Sc₂B₃C(131) slab in Cmcm | r²SCAN | surface energy 1.86 J m⁻²